{"formula": "Os2OF8", "sg": "C2/m", "xc": "r2SCAN+rVV10", "Vzz at the Os nucleus [×10²¹ V/m²]": -27.8, "η of the EFG at Os": 0.49, "absolute value of the nuclear quadrupole coupling constant of osmium [MHz]": 578, "highest Os NQR frequency [MHz]": 300}
{"formula": "Nb5Ir", "sg": "Cmmm, no. 65", "xc": "r²SCAN", "Vzz at the Ir nucleus [×10²¹ V/m²]": 27.6, "η of the EFG at Ir": 0.21, "absolute value of the nuclear quadrupole coupling constant of iridium [MHz]": 544, "highest Ir NQR frequency [MHz]": 274}
{"formula": "IrPd8Pt2", "sg": "C2/m, no. 12", "xc": "r²SCAN", "Vzz at the Ir nucleus [×10²¹ V/m²]": -2.07, "η of the EFG at Ir": 0.56, "absolute value of the nuclear quadrupole coupling constant of iridium [MHz]": 40.8, "highest Ir NQR frequency [MHz]": 21.4, "Vzz at the Pt nucleus [×10²¹ V/m²]": -1.26, "η of the EFG at Pt": 0.36}
{"formula": "Ti3AtCl7", "sg": "P1, no. 1", "xc": "r2SCAN+U+rVV10", "Vzz at the At nucleus [×10²¹ V/m²]": 27.6, "η of the EFG at At": 0.50}
{"formula": "SrOs2O8", "sg": "C2/m, no. 12", "xc": "r2SCAN+rVV10", "Vzz at the Os nucleus [×10²¹ V/m²]": 10.3, "η of the EFG at Os": 0.10}
{"formula": "VRh2Ir", "sg": "Amm2, no. 38", "xc": "r²SCAN", "Vzz at the Ir nucleus [×10²¹ V/m²]": 7.59, "η of the EFG at Ir": 0.30, "absolute value of the nuclear quadrupole coupling constant of iridium [MHz]": 150, "highest Ir NQR frequency [MHz]": 76.0}
{"formula": "CuCr4RhSe8", "sg": "F-43m, no. 216", "xc": "r²SCAN", "Vzz at the Cu nucleus [×10²¹ V/m²]": 0.00, "Vzz at the Cr nucleus [×10²¹ V/m²]": -0.65, "absolute value of the nuclear quadrupole coupling constant of chromium [MHz]": 2.34, "highest Cr NQR frequency [MHz]": 1.17, "Vzz at the Rh nucleus [×10²¹ V/m²]": 0.00}
{"formula": "Zr3MnCo7Ir", "sg": "R3m, no. 160", "xc": "r²SCAN", "Vzz at the Ir nucleus [×10²¹ V/m²]": -14.4, "η of the EFG at Ir": 0.00}
{"formula": "TiIrCuZn", "sg": "I-4m2, no. 119", "xc": "r²SCAN", "Vzz at the Ir nucleus [×10²¹ V/m²]": -15.6, "η of the EFG at Ir": 0.00}
{"formula": "BaRh2IrGa4", "sg": "R-3m, no. 166", "xc": "r²SCAN", "Vzz at the Ir nucleus [×10²¹ V/m²]": -4.17, "η of the EFG at Ir": 0.00, "absolute value of the nuclear quadrupole coupling constant of iridium [MHz]": 82.3, "highest Ir NQR frequency [MHz]": 41.1}
{"formula": "AgHg2GaSe4", "sg": "I-42m, no. 121", "xc": "r2SCAN+rVV10", "Vzz at the Hg nucleus [×10²¹ V/m²]": -1.62, "η of the EFG at Hg": 0.00, "absolute value of the nuclear quadrupole coupling constant of mercury [MHz]": 15.1, "highest Hg NQR frequency [MHz]": 7.57}
{"formula": "SrPd2Au4", "sg": "I4/mmm, no. 139", "xc": "r²SCAN", "Vzz at the Au nucleus [×10²¹ V/m²]": 20.3, "η of the EFG at Au": 0.79, "absolute value of the nuclear quadrupole coupling constant of gold [MHz]": 269, "highest Au NQR frequency [MHz]": 148}
{"formula": "La5InSn2", "sg": "I4/mcm, no. 140", "xc": "r²SCAN", "Vzz at the Sn nucleus [×10²¹ V/m²]": -7.50, "η of the EFG at Sn": 0.85}
{"formula": "La6Ir2Pt", "sg": "P-31m, no. 162", "xc": "r²SCAN", "Vzz at the Ir nucleus [×10²¹ V/m²]": -2.82, "η of the EFG at Ir": 0.00}
{"formula": "SrPt2Zn2", "sg": "I4/mmm", "xc": "r²SCAN", "Vzz at the Pt nucleus [×10²¹ V/m²]": 21.7, "η of the EFG at Pt": 0.00}
{"formula": "NiPdPt", "sg": "Cmcm", "xc": "r²SCAN", "Vzz at the Pt nucleus [×10²¹ V/m²]": -8.80, "η of the EFG at Pt": 0.23}
{"formula": "BaSr2CaAg", "sg": "P4/mmm, no. 123", "xc": "r²SCAN", "Vzz at the Ba nucleus [×10²¹ V/m²]": 0.46, "η of the EFG at Ba": 0.00, "absolute value of the nuclear quadrupole coupling constant of barium [MHz]": 2.65, "highest Ba NQR frequency [MHz]": 1.33, "Vzz at the Sr nucleus [×10²¹ V/m²]": -7.61, "η of the EFG at Sr": 0.03}
{"formula": "Ni3Pt2", "sg": "I4/mmm, no. 139", "xc": "r²SCAN", "Vzz at the Pt nucleus [×10²¹ V/m²]": 3.57, "η of the EFG at Pt": 0.00}
{"formula": "Ba8RhPtAg2", "sg": "P2/m, no. 10", "xc": "r²SCAN", "Vzz at the Pt nucleus [×10²¹ V/m²]": -9.15, "η of the EFG at Pt": 0.28}
{"formula": "CsNaHgSe2", "sg": "Cmme, no. 67", "xc": "r2SCAN+rVV10", "Vzz at the Hg nucleus [×10²¹ V/m²]": -70.0, "η of the EFG at Hg": 0.10, "absolute value of the nuclear quadrupole coupling constant of mercury [MHz]": 655, "highest Hg NQR frequency [MHz]": 328}
{"formula": "NiPd2Pt6", "sg": "C2/m, no. 12", "xc": "r²SCAN", "Vzz at the Ni nucleus [×10²¹ V/m²]": 3.12, "η of the EFG at Ni": 0.10, "absolute value of the nuclear quadrupole coupling constant of nickel [MHz]": 12.2, "highest Ni NQR frequency [MHz]": 6.12, "Vzz at the Pd nucleus [×10²¹ V/m²]": 1.17, "η of the EFG at Pd": 0.78}
{"formula": "Pm3AuO6", "sg": "P-1", "xc": "r²SCAN", "Vzz at the Au nucleus [×10²¹ V/m²]": 14.6, "η of the EFG at Au": 0.45, "absolute value of the nuclear quadrupole coupling constant of gold [MHz]": 193, "highest Au NQR frequency [MHz]": 99.9}
{"formula": "Rb3CaHg2Br9", "sg": "P-3m1, no. 164", "xc": "r2SCAN+rVV10", "Vzz at the Hg nucleus [×10²¹ V/m²]": -0.125, "η of the EFG at Hg": 0.00}
{"formula": "SrIr2Ga2", "sg": "Fddd, no. 70", "xc": "r²SCAN", "Vzz at the Ir nucleus [×10²¹ V/m²]": 32.0, "η of the EFG at Ir": 0.08}